{"formula": "La₆Sc₃CoPt₅", "sg": "Pm", "case": "middle pair", "xc": "r²SCAN", "closest separation of the Co atom pair [Å]": 4.256}